OBO on Mo(110) was studied in RPBE//rev-vdW-DF2 (remark: the same calculation in rev-vdW-DF2 missed its lab check), where its formation energy (gas-phase references: H2O, BH3, H2) equals -2.86 eV.

Within r2SCAN+rVV10//rev-vdW-DF2, CHC on the (111) surface of rhodium precovered with 6.0 CO species per nm² (1.01 nm² of surface per periodic cell) (remark: the same calculation in rev-vdW-DF2 missed its lab check on clean surfaces; the slab's lower magnetic state isn't used) is found to have a formation energy referenced to gas-phase CH4 and H2 of 2.82 eV and a shift in adsorption energy vs. the clean surface (positive if weaker) of 0.25 eV.

CH3CHCHC adsorbed on Si-terminated C54-TiSi2(111) was studied in rev-vdW-DF2 (remark: this method missed its lab check), where its formation energy referenced to gas-phase CH4 and H2 equals 3.83 eV.

Within HSE06 (relaxed in HSE06), (N2)_i in amorphous In–Ga–Zn–O (In:Ga:Zn = 3:2:1) (void-adjacent site where it sits as molecular N2 in charge state 0, neither N bonded to a metal, EF at the CBM, relative to N2 gas) (remark: a learned potential made the glass; not checked against measurements; without dispersion; one site in one model) is found to have a charged-state formation energy (q = 0) of 1.82 eV.

Within DD-PBE0, fluorine substituting for oxygen in amorphous indium gallium zinc oxide (In:Ga:Zn = 4:2:3) (for EF at the conduction band minimum and ½F2 and ½O2 reservoirs, at the oxygen site formerly bound to gallium at 1.89 and 1.92 Å and indium at 2.29 and 2.30 Å) (remark: a learned potential made the glass; not checked against measurements; one site in one model) is found to have a charged-state formation energy (q = +1) of -0.49 eV and a charged-state formation energy (q = -1) of 0.95 eV.

Within RPBE//rev-vdW-DF2, CHOH(ads) on Al3Sc(111) with Al/Sc termination (remark: the same calculation in rev-vdW-DF2 missed its lab check) is found to have a formation energy (gas-phase references: CH4, H2O, H2) of 1.87 eV.

Within r²SCAN, Cl on O's site in amorphous InGaZnO4 (cooled at 270 K/ps) (at an O site originally bonded to Ga at 1.90 Å, Ga at 2.04 Å, In at 2.12 Å, In at 2.30 Å, Fermi level at the conduction band minimum, against ½Cl2 and ½O2) (remark: a learned potential made the glass; not checked against measurements; one site in one model) is found to have a charged-state formation energy (q = -1) of 3.96 eV.

Al(N(CH3)2)Cl adsorbed on Al-terminated γ-TiAl(110) was studied in r2SCAN+rVV10//rev-vdW-DF2 (remark: the same calculation in rev-vdW-DF2 missed its lab check; the slab's lower magnetic state isn't used), where its formation energy with Al(s), CH4(g), NH3(g), HCl(g) and H2(g) as reference species equals -1.37 eV.

Within HISS, an interstitial H2 molecule in amorphous In-Ga-Zn oxide (In:Ga:Zn = 2:2:1) (mean over sites beside voids, Fermi level at the conduction band minimum, against H2 gas) (remark: a learned potential made the glass; not checked against measurements) is found to have a defect formation energy for undissociated H2 at charge 0 of 0.16 eV.

nitrogen substituting for oxygen in amorphous indium gallium zinc oxide (In:Ga:Zn = 1:4:1) (on a threefold O site with Ga (1.81, 1.87 Å) and Zn (1.94 Å) neighbors in the defect-free host, Fermi energy at the conduction band edge, with respect to ½N2 and ½O2) was studied in HSE06 (relaxed in HSE06) (remark: a learned potential made the glass; not checked against measurements, and a related check on crystals missed; one site in one model), where its charged-state formation energy (q = +1) equals 5.93 eV, its charged-state formation energy (q = 0) equals 4.70 eV and its charged-state formation energy (q = -1) equals 3.60 eV.

Within rev-vdW-DF2, CHCHCHCHC on Ru(10-11) (remark: this method missed its lab check) is found to have a formation energy referenced to gas-phase CH4 and H2 of 3.19 eV.

Cl interstitial in amorphous In-Ga-Zn-O (In:Ga:Zn = 3:1:1) (site where it relaxes to chloride at q = -1, with Cl–In bonds of 2.62 and 2.80 Å, Fermi level at the CBM, referenced to ½Cl2) was studied in DD-PBE0 (remark: a learned potential made the glass; not checked against measurements; one site in one model), where its charged-state formation energy (q = -1) equals -0.71 eV.

Within RPBE//rev-vdW-DF2, MoHCp adsorbed on Si-terminated tetragonal MoSi2(112) (remark: the same calculation in rev-vdW-DF2 missed its lab check) is found to have a formation energy referenced to solid Mo and gas-phase CH4 and H2 of 5.00 eV.

Within RPBE//rev-vdW-DF2, NH2N adsorbed on Ir(211) (remark: the same calculation in rev-vdW-DF2 missed its lab check) is found to have a formation energy referenced to gas-phase NH3 and H2 of 1.16 eV.

Within HSE06 (relaxed in HSE06), N on O's site in amorphous In-Ga-Zn oxide (In:Ga:Zn = 2:1:2) (at an O site originally bonded to Zn at 1.96 Å, In at 2.10 Å, In at 2.18 Å, In at 2.33 Å, Fermi level at the conduction band minimum, against ½N2 and ½O2) (remark: a learned potential made the glass; not checked against measurements, and a related check on crystals missed; one site in one model; may include the glass's own relaxation) is found to have a charged-state formation energy (q = 0) of 4.74 eV and a charged-state formation energy (q = -1) of 4.19 eV.

NH2 adsorbed on N-terminated ε-TaN(10-11) was studied in rev-vdW-DF2 (remark: this method missed its lab check), where its formation energy referenced to gas-phase NH3 and H2 equals -1.95 eV.